{"formula": "m-HfO2", "case": "hydrogen interstitial neighboring substitutional carbon on the oxygen site, O site, CN = 3 (Hf), d_avg = 2.08 Å, M = 1 μB (q = +2), 0 μB (q = +1)", "xc": "r2SCAN + one-dimensional multiphonon theory with HSE06 coupling", "remark": "it has rearranged away from the named sites; one charge is never the lowest (negative U); the host also self-traps holes; such values missed their lab check badly, and real capture can be far faster", "σp(T = 300 K) for direct multiphonon capture of a hole at a defect of charge +1 [cm²]": 2.9e-19}
{"formula": "a single Ru adatom on Cu(111) with a quarter monolayer of N", "xc": "r2SCAN+rVV10", "remark": "not checked against measurements; the adatom is metastable, as it's lower once it enters or rearranges the surface; it may sink or react before it hops; the added element's arrangement is assumed", "hopping barrier along the easiest diffusion direction [eV]": 2.235}
{"formula": "AlNi", "sg": "#221", "case": "[1-10] step on the (110) surface, 1 ML high, unreconstructed", "xc": "RPBE on rescaled PBEsol geometries", "remark": "not checked against measurements; not resolved from the numerical error", "prefactor A of the repulsive energy per unit length A/w² between steps a distance w apart [meV Å]": 339}
{"formula": "the gas-phase dissociation SiF2(OEt)⁺ → SiF2 + OEt⁺ (rearranged)", "xc": "ωB97M-V//ωB97X-D3(BJ)", "remark": "not checked against measurements", "energy of dissociation at 0 K [eV]": 1.29}
{"formula": "gas-phase reaction Mg(EtCp)2 + HF → Mg(EtCp)F + EtCpH", "xc": "CCSD(T)//PBE0-D3(BJ)", "remark": "not checked against measurements; the reactants first form a complex; the barrier from the reactants' complex may be much higher", "enthalpy of activation at 298 K (one step, relative to separated reactants) [kJ/mol]": -21.6}
{"formula": "amorphous In-Ga-Zn oxide (In:Ga:Zn = 3:1:1)", "case": "Ga atom (bonded to 5 O at 1.86 to 2.13 Å), defect-free, quenched sample 1", "xc": "HSE06 on r2SCAN geometries", "remark": "such values missed their lab check; a learned potential made the glass", "C_Q (e²qQ/h) of ⁷¹Ga [MHz]": 12.1}
{"formula": "ZnTe", "sg": "F-43m", "case": "S on Te's site at the intrinsic stacking fault on (111), charge 0", "xc": "HSE06 on r2SCAN geometries", "remark": "not checked against measurements", "ΔE_seg (site adjacent to the fault plane, nearest position, negative = segregation favored) [eV]": 0.013, "segregation energy at the lowest-energy site near the fault (negative = bound) [eV]": 0.006}
{"formula": "Si0.5Ge0.5(100)-(2×1), with one H on each dimer atom", "case": "reaction PH3 → PH2* + H* (opening one of the surface's Si-Ge bonds), 1.22 nm² cell, gas at 10 Pa", "xc": "transition-state theory on HSE06-D3(BJ)//r2SCAN+rVV10", "remark": "r2SCAN+rVV10 missed its lab check on sticking probabilities; one random arrangement of the alloy; the product can fall back, so it assumes a further step that takes 1 s", "log10 of the site-normalized net reaction rate in s⁻¹ at 150 °C, with competing channels neglected": -14.2, "log10 of the site-normalized net reaction rate in s⁻¹ at 250 °C, with competing channels neglected": -11.3, "log10 of the site-normalized net reaction rate in s⁻¹ at 350 °C, with competing channels neglected": -9.4, "log10 of the site-normalized net reaction rate in s⁻¹ at 450 °C, with competing channels neglected": -9.1}
{"formula": "rupture of the Si–N linkage of Si(OH)3-N(SiH3)2, a molecular model of silicon nitride, by F⁻ together with NH4⁺ in aqueous medium", "case": "3 additional explicit water molecules, 1 M preassociated etchant, associative pathway", "xc": "ωB97M-V/SMD//B3LYP-D4", "remark": "this method missed its lab check; the change with temperature is unreliable; ωB97M-V's Si-N barriers are far below those from measured etch rates", "maximum Gibbs energy rise from the reactants or any minimum to a later transition state at 80 °C [kJ/mol]": 68.4, "lg(k/s⁻¹) per bond from Eyring theory at 80 °C and c(preassociated etchant) = 1 mol/L": 2.8}
{"formula": "c-Si", "case": "carbon substitutional neighboring a gold substitutional, spin magnetic moments of 1 and 2 μB in charge states 0 and -1, respectively", "xc": "HSE06 + one-dimensional multiphonon theory", "remark": "the spin is unsure; from an extrapolated curve; other routes probably dominate; such values missed their lab check badly, and real capture can be far faster", "σp(T = 300 K) for direct multiphonon capture of a hole at a defect of charge -1 [cm²]": 1.9e-20, "σp(T = 150 K) for direct multiphonon capture of a hole at a defect of charge -1 [cm²]": 1.3e-22, "σp(T = 450 K) for direct multiphonon capture of a hole at a defect of charge -1 [cm²]": 4.9e-19, "nonradiative hole capture coefficient at 300 K, direct multiphonon emission, for a centre initially in charge state -1 [cm³/s]": 2.9e-13, "activation energy of the hole capture cross section near 300 K for charge state -1 [eV]": 0.21}
{"formula": "CNH* → CN* + H* on Ru/Si-terminated RuSi(110) with the CsCl structure", "xc": "optB88-vdW//rev-vdW-DF2", "remark": "the same calculation in rev-vdW-DF2 missed its lab check", "forward barrier Ea,fwd, referenced to the adsorbed reactant [eV]": 1.24}
{"formula": "ordered InAs0.25P0.75", "sg": "#215", "case": "substitutional hydrogen on the phosphorus site, ordered phase of the alloy", "xc": "r2SCAN+rVV10", "distance between H and its nearest neighbor In in the +2 charge state [Å]": 2.02, "H off-site displacement, q = +2 [Å]": 1.00, "distance between H and its nearest neighbor In in the 0 charge state [Å]": 1.98, "H off-site displacement, q = 0 [Å]": 1.33}
{"formula": "the gas-phase ion-pair formation e⁻ + SnCl4(PMe3) → SnCl3(PMe3)⁺ + Cl⁻ + e⁻", "xc": "r2SCAN-D4//ωB97X-D3(BJ)", "remark": "not checked against measurements", "0 K thermochemical threshold energy [eV]": 6.08}
{"formula": "AlN(10-10) surface with each top-layer Al capped by one NH2 and each top-layer N by one H", "case": "band of the rock of CH3 bonded to N (mixed with the rock of CH3 bonded to C; skeletal bend at N bonded to two C and Hf; the 3rd highest in wavenumber of 3 such; one mode per cell) at the reacting site after the step N-H* + Hf(NEtMe)4 → N-Hf(NEtMe)3* + HNEtMe, simulation cell of 0.9 nm²", "xc": "PBEsol", "remark": "not checked against measurements; the product may have lower forms; rough, from few k-points", "integrated IR absorption intensity per cell, summed over both in-plane polarisations [km/mol]": 62}
{"formula": "the second intermediate in the aqueous oxidation of the Ge-S bond of GeH2(OH)-SGeH3 (a cluster model of GeS2) by H2O2", "case": "3 further explicit waters, etchant at 1 mol/L, multistep oxidation; at this point: with the bond whole after the oxidant has split", "xc": "B3LYP-D4/C-PCM", "germanium–sulfur separation along the bond to the leaving group [Å]": 2.347}
{"formula": "non-crystalline In–Ga–Zn oxide with [In]:[Ga]:[Zn] = 1:3:2", "case": "Zn atom (bonded to 5 O at 1.96 to 2.42 Å), pristine, quenched model 3", "xc": "LAK on r2SCAN geometries", "remark": "such values missed their lab check; a learned potential made the glass", "zinc-67 quadrupolar coupling C_Q [MHz]": 19.1}